[LDA] Al2InO6Sc (space group R3, No. 146): hole effective mass (harmonic mean over directions) = 1.635 mₑ
[SevenNet-l3i5 (machine-learned potential)] magnesium tin nitride(11-20) surface (space group R3m, No. 160), 6.8 Å film: surface energy = 1.30 J/m2